[DFT (r2SCAN)] gallium zinc oxide (amorphous, 5 Ga per 1 Zn), Ga atom (bonded to 6 O; 3.69 Å from the defect) at interstitial H (charge -1; as a hydroxyl; nearest metals Ga at 2.4 Å, Ga at 2.5 Å, Ga at 2.6 Å, Ga at 3.1 Å and Ga at 3.2 Å) (remark: not checked against measurements; a learned potential made the glass; metals trap two of the electrons; includes a lasting rearrangement of the glass; without the cell's charged background, about 0.2 eV higher per unit of positive charge; with the core hole its sign may differ): Ga 1s XPS binding energy shift (initial-state approximation) referenced to the mean of all Ga sites in the defect-free film = 0.10 eV, initial-state Ga 1s core-level binding energy shift relative to the same atom in the defect-free structure = 0.22 eV
[DFT (r2SCAN)] indium gallium oxide (amorphous, 1 In per 5 Ga), Ga atom (bonded to 5 O; 2.81 Å from the defect) at an O vacancy holding one H (charge -1; as H on metal; the missing O was bonded to 4 Ga; nearest metals Ga at 1.4 Å, Ga at 1.8 Å, Ga at 2.3 Å, Ga at 2.5 Å and Ga at 3.3 Å) (remark: not checked against measurements; a learned potential made the glass; it may ionize in a larger cell; metals trap two of the electrons, and in HSE06 such forms are almost never as stable as charge +1; without the cell's charged background, about 0.2 eV higher per unit of positive charge; with the core hole its sign may differ): Ga 1s XPS binding energy shift (initial-state approximation) referenced to the mean of all Ga sites in the defect-free film = -0.09 eV, initial-state Ga 1s core-level binding energy shift relative to the same atom in the defect-free structure = 0.04 eV
[DFT (r2SCAN)] amorphous Ga2O3, Ga atom (bonded to 4 O; 3.18 Å from the defect) at interstitial H (charge -1; as a hydroxyl; nearest metals Ga at 2.5 Å, Ga at 2.6 Å, Ga at 3.1 Å, Ga at 3.1 Å and Ga at 3.2 Å) (remark: not checked against measurements; a learned potential made the glass; metals trap two of the electrons; includes a lasting rearrangement of the glass; without the cell's charged background, about 0.2 eV higher per unit of positive charge; with the core hole its sign may differ): Ga 1s XPS binding energy shift (initial-state approximation) referenced to the mean of all Ga sites in the defect-free film = 0.22 eV, initial-state Ga 1s core-level binding energy shift relative to the same atom in the defect-free structure = -0.04 eV
[DFT (r2SCAN)] gallium zinc oxide (amorphous, 1 Ga per 5 Zn), Ga atom (bonded to 5 O; to 4 O without the defect; 3.82 Å from the defect) at an O vacancy (charge +2; the missing O was bonded to 1 Ga and 3 Zn; nearest metals Ga at 2.0 Å, Zn at 2.1 Å, Zn at 2.6 Å, Zn at 2.7 Å and Ga at 3.2 Å) (remark: not checked against measurements; a learned potential made the glass; without the cell's charged background, about 0.2 eV higher per unit of positive charge; with the core hole its sign may differ): Ga 1s XPS binding energy shift (initial-state approximation) referenced to the mean of all Ga sites in the defect-free film = 0.26 eV, initial-state Ga 1s core-level binding energy shift relative to the same atom in the defect-free structure = 0.17 eV
[DFT (r2SCAN)] amorphous InGaZnO_x (In/Ga/Zn molar ratio 1/4/1), Ga atom (bonded to 3 O and 1 H; to 4 O without the defect; 1.48 Å from the defect) at an O vacancy holding one H (charge -1; as H on metal; the missing O was bonded to 2 Ga and 1 Zn; nearest metals Ga at 1.5 Å, Ga at 1.5 Å, Zn at 2.1 Å, Zn at 3.5 Å and Zn at 3.6 Å) (remark: not checked against measurements; a learned potential made the glass; metals trap two of the electrons, and in HSE06 such forms are almost never as stable as charge +1; without the cell's charged background, about 0.2 eV higher per unit of positive charge; with the core hole its sign may differ): Ga 1s XPS binding energy shift (initial-state approximation) referenced to the mean of all Ga sites in the defect-free film = -0.26 eV, initial-state Ga 1s core-level binding energy shift relative to the same atom in the defect-free structure = -0.06 eV